Simulation summary

According to HSE06-D3(BJ)//r2SCAN+rVV10, the reaction O-H* + MoCl5 → O-MoCl4* + HCl at a full inhibitor layer of CF3C2H4SH (bound by CF3C2H4SH + OH* → C3H4SF3* + H2O; 2.7 per nm²) on amorphous Al2O3 with 7.2 OH per nm² (1.11 nm² cell) (remark: not checked against measurements; an unconfirmed saddle; one patch of a glass that a learned potential made; other bonds change too; the slab has a lower form) has a transition-state energy (relative to the separated reactants) of 0.12 eV, an activation barrier (from the adsorbed state) of 2.07 eV and a shift of the transition-state energy by the inhibitor (inhibited less uninhibited surface, each at its best site) of 1.57 eV.
At the r2SCAN+rVV10 level, the reaction O-H* + Ru(tmm)(CO)3 → O-Ru(CO)3(tmm·H)* (Ru(tmm)(CO)3 = tricarbonyl(trimethylenemethane)ruthenium) at a full inhibitor layer of trimethoxy(phenyl)silane (bound by SiPh(OMe)3 + H* → SiC8H11O2* + CH4O; 2.1 per nm²) on amorphous SiO2 with 4.1 OH per nm² (1.45 nm² cell) (remark: not checked against measurements; one patch of a glass that a learned potential made; the slab has a lower form) shows a transition-state energy (relative to the separated reactants) of 1.02 eV, an activation barrier (from the adsorbed state) of 1.70 eV, a shift of the transition-state energy by the inhibitor (inhibited less uninhibited surface, each at its best site) of 0.85 eV and a reaction energy (from the separated reactants to the adsorbed products) of -0.03 eV.
According to r2SCAN+rVV10, the reaction Ru(dmbd)(CO)3 → Ru(dmbd)(CO)2* + CO* (Ru(dmbd)(CO)3 = tricarbonyl(2,3-dimethylbutadiene)ruthenium) at a full inhibitor layer of (dimethylamino)trimethylsilane (bound by SiMe3(NMe2) → SiC5H14N* + ½ H2; 1.9 per nm²) on bare Ru(0001) (1.57 nm² cell) (remark: not checked against measurements; from a constrained structure, not a true saddle; the inhibitors move aside, over an unknown barrier; the top may be a constrained point on the way into the layer) has a transition-state energy (relative to the separated reactants) of 0.67 eV.
According to r2SCAN+rVV10, the reaction Mo(CO)6 → Mo(CO)5* + CO* at a full inhibitor layer of aniline (bound by aniline → C6H6N* + ½ H2; 2.0 per nm²), less one molecule per cell, on bare W(110) surface (slab cell with a surface area of 1.48 nm²) (remark: not checked against measurements; from a constrained structure, not a true saddle; other bonds change too) has a transition-state energy (relative to the separated reactants) of -5.96 eV and a shift of the transition-state energy by the inhibitor (inhibited less uninhibited surface, each at its best site) of -0.36 eV.
At the rev-vdW-DF2//r2SCAN+rVV10 level, the reaction [C4H10O3Si]H* + RuO4 → [C4H10O3Si]ORuO2(OH)* at a full inhibitor layer of butyltrihydroxysilane (bound by Si(nBu)(OH)3 + NH2* → SiC4H11O3* + NH3; 3.4 per nm²), less one molecule per cell, on a-Si<sub>3</sub>N<sub>4</sub> with 4.3 NH<sub>2</sub>/nm² and 4.3 NH/nm² (slab cell with a surface area of 1.16 nm²) (remark: not checked against measurements; its edge-sharing tetrahedra may be unusually reactive; one patch of a glass that a learned potential made; the reference layer relaxed to a lower form; the slab has a lower form) shows a transition-state energy (relative to the separated reactants) of 0.52 eV, an activation barrier (from the adsorbed state) of 1.27 eV and a reaction energy (from the separated reactants to the adsorbed products) of -0.80 eV.
At the optB88-vdW//r2SCAN+rVV10 level, the reaction Ru(C5H5)* + H2 → RuH(C5H5)* + H* (with that H on an atom that held the fragment) on amorphous HfO2 with 6.7 OH per nm², carrying the product of O-H* + RuCp2 → O-Ru(C5H5)* + CpH (slab cell with a surface area of 1.19 nm²) (remark: not checked against measurements; one patch of a glass that a learned potential made) shows a transition-state energy (relative to the separated reactants) of 0.64 eV and a reaction energy (from the separated reactants to the adsorbed products) of 0.60 eV.
At the rev-vdW-DF2//r2SCAN+rVV10 level, the reaction MoO2Cl2 → MoO2Cl* + Cl* at a full inhibitor layer of CF3COOH (bound by CF3COOH → C2O2F3* + ½ H2; 5.6 per nm²) on bare TiN(100) slab (slab cell with a surface area of 1.78 nm²) (remark: not checked against measurements; a higher saddle may lie on the way; its electronic state is in doubt) shows a transition-state energy (relative to the separated reactants) of 3.08 eV, an activation barrier (from the adsorbed state) of 3.28 eV and a shift of the transition-state energy by the inhibitor (inhibited less uninhibited surface, each at its best site) of 6.33 eV.